DFT results

| crystal | space group | theory | DOS within ~0.2 eV of EF [states/eV per atom] | average electron speed at the Fermi level [10⁵ m/s] |
|---|---|---|---|---|
| LuLaPCl | R3m | LAK | 0.361 | 5.180 |